1. orthorhombic CoFeMn2P2 in Pmc21: DFT (r2SCAN) volume per atom 12 Å3/atom
2. Y6MgSi2S14 in P3: DFT (r2SCAN) volume per atom 21 Å3/atom